Si2 adsorbed on Al/Ni-terminated NiAl(110) | optB88-vdW//rev-vdW-DF2 (remark: the same calculation in rev-vdW-DF2 missed its lab check) | E_form using SiH4 gas and H2 gas as references 0.05 eV